DFT results

HSE06 predicts that interstitial B in monoclinic HfO2 in P21/c (charge +2, spin 1/2, about C1 symmetry, nucleus: O with 4 Hf at 2.08 to 2.27 Å, 2.43 Å from the atom with the most spin) (remark: this charge is never the stable one) has an oxygen-17 hyperfine interaction tensor eigenvalue closest to zero of -27.8 MHz, an intermediate-magnitude principal value of the ¹⁷O hyperfine tensor of -27.8 MHz, an oxygen-17 hyperfine interaction tensor eigenvalue farthest from zero of -50.2 MHz and a core correction A1c to the ¹⁷O Fermi-contact hyperfine coupling of 5.30 MHz.